## As7Si11 (P2/m)
r2SCAN results
ΔE_f: -0.07 eV per atom

## FeBe3B2 (Imm2)
r2SCAN results
ΔE_f: -0.13 eV per atom